Formula & Space group & Case & Theory & Remark & Ionisation energy [eV] & measured \\
\hline
In$_2$S$_2$Se(100) & C2, #5 & 9.9 Å thick & r2SCAN+D3(BJ) & - & 6.20 & - \\
ScZnInO$_4$(11$\bar{2}$0) & R3m, #160 & 6.9 Å thick & GGA-PBEsol & - & 5.42 & - \\
MgO(001) & Fm$\bar{3}$m, #225 & 8.4 Å thick & SCAN & - & 5.50 & MgO (Fm-3m): ionisation energy 6.7 eV (MIES) \\
MgSiO$_3$(100) & C2/m, #12 & 10.3 Å thick & GGA-PBEsol & - & 6.54 & - \\
Sc3InN4 & P4/mmm & (110) surface, 9.1 Å film & r2SCAN+D3(BJ)-ATM & - & 4.03 & - \\
HfZrO$_4$(010) & Pc, #7 & 5.0 Å thick & GGA-PBEsol & - & 7.26 & - \\
marcasite-type FeP2 & Pnnm & (010) surface, 16.8 Å film & GGA-PBEsol & doubtful & 5.24 & - \\
SrMg$_2$N$_2$(11$\bar{2}$0) & P$\bar{3}$m1, #164 & 7.3 Å thick & rSCAN & - & 3.53 & - \\
CdMg3O4 & Cm & (010) surface, 5.1 Å film & GGA-PBE & - & 5.43 & - \\
In4P2AsSb & Cm & (010) surface, 10.9 Å film & GGA-PBE & - & 4.89 & - \\
MgZnO$_2$(11$\bar{2}$0) & R3m, #160 & 4.9 Å thick & HSE06@PBE & - & 6.92 & - \\
W$_3$S$_4$Se$_2$ & Cm, #8 & nanosheet, N = 2 layers & PBE+D3(BJ) & doubtful & 4.62 & - \\
Cu$_3$In$_2$AlO$_6$(100) & C2/m, #12 & 21.4 Å thick & LDA & - & 6.11 & - \\
wurtzite GaP(11$\bar{2}$0) & P6$_3$mc, #186 & 7.6 Å thick & LDA & - & 5.70 & GaP (F-43m): ionisation energy 5.86 eV \\
ScGa3C3 & P-6m2 & (11-20) surface, 6.9 Å film & r²SCAN & - & 3.82 & - \\
Ga$_5$P$_3$As$_2$(11$\bar{2}$0) & R3m, #160 & 4.0 Å thick & GGA-PBE & - & 5.44 & - \\
Ge$_3$H & - & nanosheet, H → Cl in the outermost H layer & PBE+D3(BJ) & - & 5.95 & - \\
cubic SrF2 & Fm-3m & (110) surface, 10.2 Å film & WC & - & 6.15 & SrF2 (Fm-3m): ionisation energy 10.96 eV (printed as work function, counted from valence band top) \\
Hf2ZrSe6 & P-31m & sheet, 3 layers & PBE0@PBE & - & 6.25 & - \\
Ga$_3$PAs$_2$(10$\bar{1}$0) & P6$_3$mc, #186 & 6.8 Å thick & GGA-PBEsol & - & 5.00 & - \\
InGaZnO4 & R3m & (11-20) surface, 8.4 Å film & GGA-PBE & - & 6.08 & - \\
MoSeTe & P6$_3$mc, #186 & nanosheet, N = 3 layers & rev-vdW-DF2 & doubtful & 5.75 & - \\
MgZnPI & P3m1 & (11-20) surface, 4.3 Å film & GGA-PBE & - & 5.57 & - \\
ScGaO$_3$(100) & Pnma, #62 & 5.4 Å thick & GGA-PBE & - & 5.86 & - \\
Ga$_2$AlSb$_3$(11$\bar{2}$0) & P3m1, #156 & 8.6 Å thick & GGA-PBE & - & 4.63 & - \\
bulk Janus 3R-MoSSe & - & nanosheet, N = 2 layers & LDA & doubtful & 5.81 & - \\
InGaSSe & - & sheet & GGA-PBE & doubtful & 6.04 & - \\
YbTe(001) & Fm$\bar{3}$m, #225 & 9.3 Å thick & r2SCAN+D4 & 4f levels left out & 4.89 & - \\
KI & - & (001) film, about 11 Å thick & optB88-vdW & - & 5.53 & - \\
WTe$_2$ & - & nanosheet & GGA-PBE & - & 4.69 & - \\
CuPt-ordered GaAlAs2 & R3m & (11-20) surface, 4.0 Å film & HSE06@PBE & - & 5.82 & - \\
NaAlSi & P4/nmm & (100) surface, 8.1 Å film & RPBE+D3 & - & 3.23 & - \\